First-principles data

* W₃O₈ (Cmmm, No. 65), +0.75% biaxial strain in the (001) plane: CHGNet 0.3.0 (machine-learned potential) total energy per atom referenced to zero strain 2.373 meV per atom, average in-plane stress (tensile positive) 4.014 GPa